Simulation summary

LaPdSn in P-62m, +1.5% uniaxial strain along [11-20] by CHGNet 0.3.0 (machine-learned potential) -> energy relative to the unstrained cell 0.299 meV/atom, uniaxial stress, positive in tension 0.290 GPa
ZnMoN2 in P63/mmc, -1.5% biaxial strain in the (10-10) plane by TM -> energy relative to the unstrained cell 7.868 meV/atom, mean in-plane stress, positive in tension -8.509 GPa
AlWO<sub>4</sub> in Cmmm, +1% biaxial strain in the (001) plane by PET-OMAD-S (machine-learned potential) -> energy relative to the unstrained cell 3.079 meV/atom, mean in-plane stress, positive in tension 4.840 GPa
ilmenite zinc metastannate, -1.5% biaxial strain in the (0001) plane by rigid-ion Morse (force field) -> energy relative to the unstrained cell 5.677 meV/atom, mean in-plane stress, positive in tension -5.505 GPa
TlTeS in P1, +2.25% biaxial strain in the (001) plane, other dimensions held by rev-vdW-DF2 -> energy relative to the unstrained cell 4.002 meV/atom, mean in-plane stress, positive in tension 0.829 GPa
Mo2Ag2Cu in I4mm, +1.6% uniaxial strain along [001] by EAM (force field) (remark: doubtful: it relaxed to a cell whose proportions differ from the given one's by over 8%) -> energy relative to the unstrained cell 0.781 meV/atom, uniaxial stress, positive in tension 0.975 GPa
Ga<sub>2</sub>BP<sub>3</sub> in P3m1, -2.4% uniaxial strain along [0001] by DFT-PBEsol -> energy relative to the unstrained cell 7.122 meV/atom, uniaxial stress, positive in tension -5.370 GPa
Cu2ZnHfS4 in I-42m, -0.8% biaxial strain in the (001) plane by PET-MAD-S 1.6+D3(BJ) (machine-learned potential) -> energy relative to the unstrained cell 0.558 meV/atom, mean in-plane stress, positive in tension -0.581 GPa
LaPtSi in I41md, -1.5% biaxial strain in the (001) plane by DFT-r2SCAN (remark: doubtful) -> energy relative to the unstrained cell 5.026 meV/atom
Mo<sub>4</sub>W<sub>3</sub>Ta in Pmmm, -0.75% biaxial strain in the (100) plane by EAM (force field) -> energy relative to the unstrained cell 2.687 meV/atom, mean in-plane stress, positive in tension -3.575 GPa
MgGeN<sub>2</sub> (magnesium germanium nitride) in R3m, +2% biaxial strain in the (10-10) plane by DFT-PBEsol -> energy relative to the unstrained cell 7.823 meV/atom, mean in-plane stress, positive in tension 5.125 GPa
Nb<sub>2</sub>O<sub>5</sub> (niobium(V) oxide) in C2/m, +1% uniaxial strain along [001] by MS-B86bl (remark: doubtful: it relaxed to a cell whose proportions differ from the given one's by over 8%) -> energy relative to the unstrained cell -0.051 meV/atom, uniaxial stress, positive in tension 0.136 GPa
La3CoSn in Pm-3m, +0.8% biaxial strain in the (111) plane by SevenNet-l3i5 (machine-learned potential) -> energy relative to the unstrained cell 0.666 meV/atom, mean in-plane stress, positive in tension 0.429 GPa
open-framework silicon (Si24) in Cmcm, +0.5% biaxial strain in the (010) plane by DFT-r2SCAN -> energy relative to the unstrained cell 0.622 meV/atom, mean in-plane stress, positive in tension 0.906 GPa
AlSc<sub>2</sub>YN<sub>4</sub> in Cmmm, +1.2% biaxial strain in the (010) plane by PET-OMat-S (machine-learned potential) -> energy relative to the unstrained cell 3.045 meV/atom, mean in-plane stress, positive in tension 3.364 GPa
BiMgBaF in P4/nmm, -1% biaxial strain in the (001) plane by PET-MAD-S 1.6 (machine-learned potential) -> energy relative to the unstrained cell 1.066 meV/atom, mean in-plane stress, positive in tension -0.645 GPa